DFT results

At the r2SCAN level, Eu9MgB20O41S2 [P63/m] shows a computed band-gap energy of 0.00 eV.
At the r2SCAN0 level, rhombohedral perovskite CsGeBr3 shows a computed band-gap energy of 2.97 eV.